DFT results

the aqueous cleavage of the Si-Si bond of Si(GeH3)2(OH)-SiH3 (a cluster model of SiGe) by HF, 3 further explicit waters, etchant at 1 mol/L, associative path; ωB97M-V/C-PCM//B3LYP-D4 (remark: this method missed its lab check); ΔG of the reactant complex vs. separated reactants (25 °C) 23.7 kJ/mol; free energy of TS1 with respect to the isolated reactants at 25 °C (Si–F formation with 2 H transfers) 69.6 kJ/mol; Gibbs free energy change for forming the intermediate adduct from the separated reactants at 25 °C 65.2 kJ/mol; free energy of the second transition state (Si–Si bond breaking, 2 hydrogen transfers) with respect to the isolated reactants at 25 °C 109.1 kJ/mol; Gibbs free energy change from the separated reactants to the product complex at 25 °C -85.2 kJ/mol
Ge-N bond-breaking reaction in wet etching of an oxidized germanium nitride surface (modeled as the cluster Ge(OH)3-NHGe(OH)3) by aqueous H3PO4, 3 further explicit waters, etchant at 1 mol/L, associative path; ωB97M-V/SMD//B3LYP-D4 (remark: this method missed its lab check); ΔG of the reactant complex vs. separated reactants (25 °C) 12.6 kJ/mol; relative Gibbs energy of TS1 (Ge-O formation, 25 °C, separated reactants taken as zero) 14.9 kJ/mol; Gibbs free energy change for forming the intermediate adduct from the separated reactants at 25 °C -9.7 kJ/mol; ΔG of TS2 vs. separated reactants (Ge–N cleavage, 25 °C) 5.8 kJ/mol; Gibbs free energy change from the separated reactants to the product complex at 25 °C -26.3 kJ/mol
the aqueous cleavage of the Ti-N bond of Ti(OH)3-NH2 (a cluster model of the oxidised surface of a nitride of Ti) by HCl, 3 further explicit waters, etchant at 1 mol/L, its parts already together, a path on which the metal first binds the new group; r2SCAN-D4/SMD//B3LYP-D4 (remark: this method missed its lab check; includes the metal's uptake of water; the metal may hold too few waters); ΔG of the reactant complex vs. separated reactants (25 °C) -47.5 kJ/mol; relative Gibbs energy of TS1 (Ti-Cl formation, 25 °C, separated reactants taken as zero) 59.8 kJ/mol; Gibbs free energy at 25 °C of intermediate Int1 (after the metal binds a new ligand other than water, before bond cleavage) referenced to the infinitely separated reactants 44.4 kJ/mol; Gibbs free energy of TS2 (2 H transfers) relative to the separated reactants at 25 °C 41.6 kJ/mol; G(INT2) − G(separated reactants) at 25 °C (bond intact, new non-aqua ligand on the metal) -39.4 kJ/mol; relative Gibbs energy of TS3 (Ti-N scission, 25 °C, separated reactants = 0) -7.9 kJ/mol
aqueous cleavage of the Si-H bond of Si(AsH2)(SiH3)(OH)-H (a cluster model of silicon with arsenic) by OH⁻, 3 further explicit waters, etchant at 1 mol/L, associative path; r2SCAN-D4/SMD//B3LYP-D4 (remark: this method missed its lab check); ΔG of the reactant complex vs. separated reactants (25 °C) -18.1 kJ/mol; relative Gibbs energy of TS1 (Si-O formation, 25 °C, separated reactants taken as zero) 35.5 kJ/mol; free-energy difference at 25 °C (first intermediate, an adduct, minus separated reactants) -2.2 kJ/mol; ΔG of TS2 vs. separated reactants (Si–H cleavage, 25 °C) 38.2 kJ/mol; G_rel of intermediate 2 after bond scission and attachment of a new group to the center (25 °C, reference: separated reactants) 9.4 kJ/mol; Gibbs free energy change from the separated reactants to the product complex at 25 °C -94.7 kJ/mol
aqueous-phase peracetic acid oxidation of the Ge-Si bond in a GeH(SiH3)2-SiH3 cluster representing SiGe, 3 further explicit waters, etchant at 1 mol/L, one-step oxidation; ωB97M-V/C-PCM//B3LYP-D4 (remark: this method missed its lab check); ΔG of the reactant complex vs. separated reactants (25 °C) 33.4 kJ/mol; Gibbs energy of the transition state relative to the separated reactants (Ge-O forms, Si-O forms, Ge-Si breaks, O-O breaks and H transfer, 25 °C) 130.8 kJ/mol; Gibbs free energy change from the separated reactants to the product complex at 25 °C -382.1 kJ/mol
the aqueous cleavage of the Si-Si bond of Si(OSiH3)3-SiH3 (a cluster model of silicon under its native oxide) by HF2⁻, 3 further explicit waters, etchant at 1 mol/L, associative path; ωB97M-V/SMD//B3LYP-D4 (remark: this method missed its lab check); ΔG of the reactant complex vs. separated reactants (25 °C) 35.9 kJ/mol; relative Gibbs energy of TS1 (Si-F formation, 25 °C, separated reactants taken as zero) 46.3 kJ/mol; free-energy difference at 25 °C (first intermediate, an adduct, minus separated reactants) 35.5 kJ/mol; G(TS2) − G(separated reactants) for the Si–Si bond-breaking step at 25 °C 75.9 kJ/mol; G_rel of intermediate 2 after bond scission and attachment of a new group to the center (25 °C, reference: separated reactants) 50.3 kJ/mol; Gibbs free energy of TS3 (2 H transfers) relative to the separated reactants at 25 °C 56.1 kJ/mol
reaction of PO(OH)2-OPO(OH)2 (phosphosilicate glass model cluster) with liquid water to break the P–O bond, 3 further explicit waters, in pure water, direct path with no adduct; LC-ωPBE-D3(BJ)/SMD//B3LYP-D4 (remark: this method missed its lab check); ΔG of the reactant complex vs. separated reactants (25 °C) -42.5 kJ/mol; relative free energy of the TS (P-O formation, P-O cleavage and 3 H transfers, separated reactants = 0, 25 °C) 59.4 kJ/mol; Gibbs free energy change from the separated reactants to the product complex at 25 °C -67.7 kJ/mol
aqueous Si-N bond scission in Si(NH2)3-N(SiH3)2 (a cluster representing silicon nitride) by H3PO4 in the presence of H3O⁺, 3 further explicit waters, etchant at 1 mol/L, its parts already together, associative path; ωB97M-V/SMD//B3LYP-D4 (remark: this method missed its lab check); ΔG of the reactant complex vs. separated reactants (25 °C) -31.8 kJ/mol; relative Gibbs energy of TS1 (Si-O formation, 25 °C, separated reactants taken as zero) -18.2 kJ/mol; free-energy difference at 25 °C (first intermediate, an adduct, minus separated reactants) -95.8 kJ/mol; ΔG(separated reactants → adduct Int2) at 25 °C -75.9 kJ/mol; free-energy change at 25 °C on going from the isolated reactants to the third transition state (formation of the Si-O bond) -70.1 kJ/mol; ΔG(separated reactants → adduct IM3) at 25 °C -110.8 kJ/mol
the aqueous cleavage of the Si-O bond of Si(OH)2-O in the ring Si(OH)2O(SiH2O)4 (a cluster model of SiO2) by HF2⁻, 3 further explicit waters, etchant at 1 mol/L, associative path; ωB97M-V/SMD//B3LYP-D4 (remark: this method missed its lab check); ΔG of the reactant complex vs. separated reactants (25 °C) 2.5 kJ/mol; relative Gibbs energy of TS1 (Si-F formation, 25 °C, separated reactants taken as zero) 29.6 kJ/mol; free-energy difference at 25 °C (first intermediate, an adduct, minus separated reactants) 15.6 kJ/mol; Gibbs free energy of TS2 (2 H transfers) relative to the separated reactants at 25 °C 47.1 kJ/mol; ΔG(separated reactants → adduct Int2) at 25 °C 29.0 kJ/mol; relative Gibbs energy of TS3 (Si-O scission, 25 °C, separated reactants = 0) 35.1 kJ/mol
the aqueous cleavage of the Ge-Ge bond of GeH3-GeH3 (a cluster model of germanium) by water, 3 further explicit waters, in pure water, direct path with no adduct; ωB97M-V/SMD//B3LYP-D4 (remark: this method missed its lab check); ΔG of the reactant complex vs. separated reactants (25 °C) 21.7 kJ/mol; Gibbs free energy of the intermediate (bond cleaved, new group on the central atom) relative to the separated reactants at 25 °C 146.9 kJ/mol; ΔG‡(TS2, H transfer) measured from the separated reactants at 25 °C 149.2 kJ/mol; Gibbs free energy change from the separated reactants to the product complex at 25 °C 32.9 kJ/mol
aqueous oxidation of the Si-C bond of Si(OH)3-CH2SiH3 (a cluster model of SiC or SiCO) by HO2⁻, 3 further explicit waters, etchant at 1 mol/L, multistep oxidation; r2SCAN-D4/SMD//B3LYP-D4 (remark: this method missed its lab check); ΔG of the reactant complex vs. separated reactants (25 °C) -16.8 kJ/mol; relative Gibbs energy of TS1 (Si-O formation, 25 °C, separated reactants taken as zero) 26.6 kJ/mol; Gibbs free energy change for forming the intermediate adduct from the separated reactants at 25 °C 17.6 kJ/mol; Gibbs energy of the second transition state relative to the separated reactants (C-O forms, Si-C breaks, O-O breaks and H transfer, 25 °C) 58.1 kJ/mol; Gibbs free energy change from the separated reactants to the product complex at 25 °C -313.3 kJ/mol
aqueous hydrolysis of the silicon–nitrogen bond by H2O in silicon nitride modeled as the Si(OH)2F-NHSiH3 cluster, 3 further explicit waters, in pure water, associative path; DLPNO-CCSD(T)/CBS//B3LYP-D4 plus ωB97M-V/SMD solvation (remark: this method missed its lab check); ΔG of the reactant complex vs. separated reactants (25 °C) 14.4 kJ/mol; relative Gibbs energy of TS1 (Si-O formation, 25 °C, separated reactants taken as zero) 36.3 kJ/mol; free-energy difference at 25 °C (first intermediate, an adduct, minus separated reactants) 32.8 kJ/mol; ΔG(separated reactants → adduct Int2) at 25 °C 57.5 kJ/mol; ΔG‡ for H transfer via TS3 measured from the separated reactants at 25 °C 69.9 kJ/mol; ΔG(separated reactants → adduct IM3) at 25 °C 4.2 kJ/mol
aqueous Ga(OH)2(H2O)-OGa(OH)2(H2O) + OH⁻ reaction (Ga–O cleavage, Ga2O3 cluster model), 3 further explicit waters, etchant at 1 mol/L, hydrolysis; LC-ωPBE-D3(BJ)/SMD//B3LYP-D4 (remark: this method missed its lab check; includes the metal's uptake of water; the metal may hold too few waters; forms with a further bridge, which can be much lower, were left out); ΔG of the reactant complex vs. separated reactants (25 °C) -47.5 kJ/mol; activation free energy ΔG‡ for breaking the Ga-O bond at 25 °C (referenced to infinitely separated reactants) -17.9 kJ/mol; Gibbs free energy change from the separated reactants to the product complex at 25 °C -35.7 kJ/mol
aqueous silicon–hydrogen bond oxidation in the Si(SiH3)2F–H cluster model of Si with peracetic acid as the oxidizing agent, 3 further explicit waters, etchant at 1 mol/L, multistep oxidation; LC-ωPBE-D3(BJ)/SMD//B3LYP-D4 (remark: this method missed its lab check); ΔG of the reactant complex vs. separated reactants (25 °C) 24.3 kJ/mol; free energy of TS1 with respect to the isolated reactants at 25 °C (Si–O formation with 2 H transfers) 39.6 kJ/mol; Gibbs free energy change for forming the intermediate adduct from the separated reactants at 25 °C 39.0 kJ/mol; free energy of the second transition state (H–O bond forming, Si–H and O–O bonds breaking, hydrogen transfer) with respect to the isolated reactants at 25 °C 102.2 kJ/mol; Gibbs free energy change from the separated reactants to the product complex at 25 °C -424.1 kJ/mol
aqueous cleavage of the Ge-Cl bond of Ge(OH)3-Cl by H2O2 (keeping its O-O bond), 3 further explicit waters, etchant at 1 mol/L, associative path; PBE0-D3(BJ)/SMD//B3LYP-D4 (remark: this method missed its lab check); ΔG of the reactant complex vs. separated reactants (25 °C) 12.5 kJ/mol; free energy of TS1 (Ge–O formation with H transfer) relative to the isolated reactants at 25 °C 40.4 kJ/mol; Gibbs free energy change for forming the intermediate adduct from the separated reactants at 25 °C 32.5 kJ/mol; ΔG of TS2 vs. separated reactants (Ge–Cl cleavage, 25 °C) 44.7 kJ/mol; Gibbs free energy change from the separated reactants to the product complex at 25 °C 28.8 kJ/mol
aqueous cleavage of the B-N bond of B(OH)2-NHBH2 (a cluster model of boron nitride) by F⁻, 3 further explicit waters, etchant at 1 mol/L, associative path; r2SCAN-D4/SMD//B3LYP-D4 (remark: this method missed its lab check); ΔG of the reactant complex vs. separated reactants (25 °C) 16.1 kJ/mol; relative Gibbs energy of TS1 (B-F formation, 25 °C, separated reactants taken as zero) 45.9 kJ/mol; Gibbs free energy change for forming the intermediate adduct from the separated reactants at 25 °C 24.9 kJ/mol; ΔG(TS2, B–N cleavage + H transfer) vs. separated reactants at 25 °C 102.2 kJ/mol; Gibbs free energy change from the separated reactants to the product complex at 25 °C -10.6 kJ/mol
the aqueous cleavage of the Si-H bond of Si-H at a corner of a ten-atom cage cut from silicon and capped with H, as on a (111) face (a cluster model of silicon) by OH⁻, 3 further explicit waters, etchant at 1 mol/L, associative path; ωB97M-V/C-PCM//B3LYP-D4 (remark: this method missed its lab check); ΔG of the reactant complex vs. separated reactants (25 °C) 39.4 kJ/mol; relative Gibbs energy of TS1 (Si-O formation, 25 °C, separated reactants taken as zero) 56.6 kJ/mol; Gibbs free energy change for forming the intermediate adduct from the separated reactants at 25 °C 23.7 kJ/mol; Gibbs free energy of TS2 (Si–H cleavage and 2 H transfers) relative to the separated reactants at 25 °C 90.7 kJ/mol; Gibbs free energy change from the separated reactants to the product complex at 25 °C -58.1 kJ/mol
the aqueous cleavage of the Si-O bond of Si(OH)-O at a bridgehead of the cage Si(OSiH2O)3SiH (a cluster model of SiO2) by acid hydrolysis with H3O⁺, 3 further explicit waters, etchant at 1 mol/L, associative path; PBE0-D3(BJ)/SMD//B3LYP-D4 (remark: this method missed its lab check; probably too high, as the hydronium must stay beside the bond); ΔG of the reactant complex vs. separated reactants (25 °C) 35.9 kJ/mol; free energy of TS1 (Si–O formation with H transfer) relative to the isolated reactants at 25 °C 87.2 kJ/mol; free-energy difference at 25 °C (first intermediate, an adduct, minus separated reactants) 82.9 kJ/mol; ΔG‡(TS2, H transfer) measured from the separated reactants at 25 °C 89.2 kJ/mol; ΔG(separated reactants → adduct Int2) at 25 °C 84.4 kJ/mol; TS3 free energy vs. free reactants (H transfer with Si-O bond rupture, 25 °C) 91.4 kJ/mol
aqueous Si-N bond-breaking etch reaction between two HF molecules and the Si(NH2)3-N(SiH3)2 cluster model of SiN_x, 3 further explicit waters, etchant at 1 mol/L, its parts already together, associative path; PBE0-D3(BJ)/SMD//B3LYP-D4 (remark: this method missed its lab check); ΔG of the reactant complex vs. separated reactants (25 °C) -15.1 kJ/mol; relative Gibbs energy of TS1 (Si-F formation, 25 °C, separated reactants taken as zero) 3.4 kJ/mol; free-energy difference at 25 °C (first intermediate, an adduct, minus separated reactants) -40.9 kJ/mol; Gibbs free energy of TS2 (2 H transfers) relative to the separated reactants at 25 °C -34.2 kJ/mol; ΔG(separated reactants → adduct Int2) at 25 °C -59.2 kJ/mol; free-energy change at 25 °C on going from the isolated reactants to the third transition state (formation of the Si-F bond) -44.3 kJ/mol
Si-Si bond cleavage by aqueous HF in the SiH2(OH)-Si(SiH3)(GeH3)2 cluster model of SiGe, 3 further explicit waters, etchant at 1 mol/L, associative path; ωB97M-V/SMD//B3LYP-D4 (remark: this method missed its lab check); ΔG of the reactant complex vs. separated reactants (25 °C) 21.7 kJ/mol; free energy of TS1 with respect to the isolated reactants at 25 °C (Si–F formation with 2 H transfers) 54.3 kJ/mol; free-energy difference at 25 °C (first intermediate, an adduct, minus separated reactants) 47.4 kJ/mol; G(TS2) − G(separated reactants) for the Si–Si bond-breaking step at 25 °C 59.5 kJ/mol; G_rel of intermediate 2 after bond scission and attachment of a new group to the center (25 °C, reference: separated reactants) 44.5 kJ/mol; Gibbs free energy change from the separated reactants to the product complex at 25 °C -86.7 kJ/mol
aqueous cleavage of the Si-N bond of SiCl(OH)2-NHSiH3 (a cluster model of nitride with leftover Cl) by F⁻, 3 further explicit waters, etchant at 1 mol/L, associative path; LC-ωPBE-D3(BJ)/SMD//B3LYP-D4 (remark: this method missed its lab check); ΔG of the reactant complex vs. separated reactants (25 °C) 16.8 kJ/mol; relative Gibbs energy of TS1 (Si-F formation, 25 °C, separated reactants taken as zero) 33.2 kJ/mol; Gibbs free energy change for forming the intermediate adduct from the separated reactants at 25 °C -0.8 kJ/mol; free energy of the second transition state (Si–N bond breaking and 2 hydrogen transfers) with respect to the isolated reactants at 25 °C 77.0 kJ/mol; Gibbs free energy change from the separated reactants to the product complex at 25 °C -17.9 kJ/mol
the aqueous cleavage of the Nb-N bond of NbO(OH)2-NHNbO(OH)2 (a cluster model of the oxidised surface of a nitride of Nb) by HF2⁻, 3 further explicit waters, etchant at 1 mol/L, a path on which the metal first binds the new group; r2SCAN-D4/SMD//B3LYP-D4 (remark: this method missed its lab check; includes the metal's uptake of water; the metal may hold too few waters; forms with a further bridge, which can be much lower, were left out); ΔG of the reactant complex vs. separated reactants (25 °C) -54.6 kJ/mol; relative Gibbs energy of TS1 (Nb-F formation, 25 °C, separated reactants taken as zero) -26.5 kJ/mol; Gibbs free energy at 25 °C of intermediate Int1 (after the metal binds a new ligand other than water, before bond cleavage) referenced to the infinitely separated reactants -103.8 kJ/mol; G_rel(TS2) at 25 °C (Nb–F bond making, isolated reactants = 0) -91.4 kJ/mol; G(INT2) − G(separated reactants) at 25 °C (bond intact, new non-aqua ligand on the metal) -114.4 kJ/mol; Gibbs free energy change from the separated reactants to the product complex at 25 °C -142.9 kJ/mol
aqueous H2O2 oxidation of the Ge–H bond in the SiGe model cluster Ge(SiH3)F2–H, 3 further explicit waters, etchant at 1 mol/L, multistep oxidation; ωB97M-V/C-PCM//B3LYP-D4 (remark: this method missed its lab check); ΔG of the reactant complex vs. separated reactants (25 °C) 16.8 kJ/mol; Gibbs free energy change for forming the intermediate adduct from the separated reactants at 25 °C 51.3 kJ/mol; Gibbs free energy change from the separated reactants to the product complex at 25 °C -371.0 kJ/mol
the aqueous cleavage of the Ge-O bond of GeCl2(OH)-OGeH3 (a cluster model of GeO2) by acid hydrolysis with H3O⁺, 3 further explicit waters, etchant at 1 mol/L, associative path; r2SCAN-D4/SMD//B3LYP-D4 (remark: this method missed its lab check); ΔG of the reactant complex vs. separated reactants (25 °C) 25.9 kJ/mol; relative Gibbs energy of TS1 (Ge-O formation, 25 °C, separated reactants taken as zero) 50.7 kJ/mol; free-energy difference at 25 °C (first intermediate, an adduct, minus separated reactants) 47.6 kJ/mol; ΔG(separated reactants → adduct Int2) at 25 °C 43.1 kJ/mol; ΔG(separated reactants → adduct IM3) at 25 °C 39.8 kJ/mol; ΔG(TS4) vs. separated reactants (Ge–O cleavage, 25 °C) 55.0 kJ/mol
aqueous reaction of water with the SiGe model cluster Si(OH)3-GeH3 that breaks the Si–Ge bond, 3 further explicit waters, in pure water, associative path; LC-ωPBE-D3(BJ)/SMD//B3LYP-D4 (remark: this method missed its lab check); ΔG of the reactant complex vs. separated reactants (25 °C) 18.4 kJ/mol; free-energy difference at 25 °C (first intermediate, an adduct, minus separated reactants) 59.2 kJ/mol; ΔG(TS2, Si–Ge cleavage + H transfer) vs. separated reactants at 25 °C 94.4 kJ/mol; G_rel of intermediate 2 after bond scission and attachment of a new group to the center (25 °C, reference: separated reactants) 70.8 kJ/mol; Gibbs free energy change from the separated reactants to the product complex at 25 °C -75.3 kJ/mol
the aqueous cleavage of the Si-O bond of Si(CH3)3-OSiH3 (a cluster model of a low-k organosilicate) by water (helped by NH3), 3 further explicit waters, etchant at 1 mol/L, direct path with no adduct; ωB97M-V/SMD//B3LYP-D4 (remark: this method missed its lab check); ΔG of the reactant complex vs. separated reactants (25 °C) 28.7 kJ/mol; Gibbs energy of the transition state relative to the separated reactants (Si-O forms, Si-O breaks and H transfer, 25 °C) 93.4 kJ/mol; Gibbs free energy change from the separated reactants to the product complex at 25 °C 35.8 kJ/mol
aqueous Si(OSiH3)2(OH)-OSiH3 + OH⁻ reaction (Si–O cleavage, SiO2 cluster model), 3 further explicit waters, etchant at 1 mol/L, associative path; ωB97M-V/SMD//B3LYP-D4 (remark: this method missed its lab check); ΔG of the reactant complex vs. separated reactants (25 °C) -24.0 kJ/mol; free energy of TS1 with respect to the isolated reactants at 25 °C (Si–O formation with 2 H transfers) 47.8 kJ/mol; Gibbs free energy change for forming the intermediate adduct from the separated reactants at 25 °C -4.4 kJ/mol; ΔG of TS2 vs. separated reactants (Si–O cleavage, 25 °C) 25.4 kJ/mol; Gibbs free energy change from the separated reactants to the product complex at 25 °C -13.0 kJ/mol
aqueous cleavage of the Si-Ge bond of Si(OSiH3)2(GeH3)-GeH3 (a cluster model of SiGe under its native oxide) by F⁻, 3 further explicit waters, etchant at 1 mol/L, associative path; ωB97M-V/C-PCM//B3LYP-D4 (remark: this method missed its lab check); ΔG of the reactant complex vs. separated reactants (25 °C) 50.3 kJ/mol; free-energy difference at 25 °C (first intermediate, an adduct, minus separated reactants) 16.6 kJ/mol; ΔG of TS2 vs. separated reactants (Si–Ge cleavage, 25 °C) 31.1 kJ/mol; G_rel of intermediate 2 after bond scission and attachment of a new group to the center (25 °C, reference: separated reactants) 13.8 kJ/mol; ΔG(isolated reactants → IM3) at 25 °C (bond broken and new group on the center in IM3) 24.3 kJ/mol; Gibbs free energy change from the separated reactants to the product complex at 25 °C -82.0 kJ/mol
Si-C bond scission in Si(OSiH3)3-CH3 (low-k SiCOH cluster model) by aqueous F⁻ in the presence of NH4⁺, 3 further explicit waters, etchant at 1 mol/L, its parts already together, direct path with no adduct; r2SCAN-D4/SMD//B3LYP-D4 (remark: this method missed its lab check); ΔG of the reactant complex vs. separated reactants (25 °C) 31.9 kJ/mol; Gibbs energy of the transition state relative to the separated reactants (Si-F forms, Si-C breaks and H transfer, 25 °C) 172.4 kJ/mol; Gibbs free energy change from the separated reactants to the product complex at 25 °C -66.2 kJ/mol
the aqueous oxidation of the Ge-Si bond of Ge(SiH3)F2-SiH3 (a cluster model of SiGe) by H2O2, 3 further explicit waters, etchant at 1 mol/L, multistep oxidation; ωB97M-V/C-PCM//B3LYP-D4 (remark: this method missed its lab check); ΔG of the reactant complex vs. separated reactants (25 °C) 20.1 kJ/mol; Gibbs energy of the first transition state relative to the separated reactants (Si-O forms, Ge-Si breaks and H transfer, 25 °C) 60.2 kJ/mol; ΔG(intermediate) vs. separated reactants (bond broken, site left vacant, 25 °C) 36.4 kJ/mol; Gibbs energy of the second transition state relative to the separated reactants (Ge-O forms, O-O breaks and H transfer, 25 °C) 80.1 kJ/mol
aqueous cleavage of the Si-O bond of Si(CH(CH3)2)(OH)2-OSiH3 (a cluster model of a low-k film or a silane's monolayer) by HF, 3 further explicit waters, etchant at 1 mol/L, associative path; PBE0-D3(BJ)/SMD//B3LYP-D4 (remark: this method missed its lab check); ΔG of the reactant complex vs. separated reactants (25 °C) 15.7 kJ/mol; free energy of TS1 (Si–F formation with H transfer) relative to the isolated reactants at 25 °C 69.4 kJ/mol; free-energy difference at 25 °C (first intermediate, an adduct, minus separated reactants) 65.7 kJ/mol; ΔG(separated reactants → adduct Int2) at 25 °C 53.9 kJ/mol; relative Gibbs energy of TS3 (Si-O scission, 25 °C, separated reactants = 0) 56.8 kJ/mol; Gibbs free energy change from the separated reactants to the product complex at 25 °C 10.0 kJ/mol
the aqueous cleavage of the Si-N bond of Si(NH2)3-NHCH3 (a cluster model of SiCN) by F⁻, 3 further explicit waters, etchant at 1 mol/L, associative path; DLPNO-CCSD(T)/CBS//B3LYP-D4 plus ωB97M-V/SMD solvation (remark: this method missed its lab check); ΔG of the reactant complex vs. separated reactants (25 °C) 29.4 kJ/mol; relative Gibbs energy of TS1 (Si-F formation, 25 °C, separated reactants taken as zero) 80.0 kJ/mol; free-energy difference at 25 °C (first intermediate, an adduct, minus separated reactants) 56.0 kJ/mol; ΔG(separated reactants → adduct Int2) at 25 °C 34.7 kJ/mol; relative Gibbs energy of TS3 (Si-N scission, 25 °C, separated reactants = 0) 59.7 kJ/mol; Gibbs free energy change from the separated reactants to the product complex at 25 °C 4.2 kJ/mol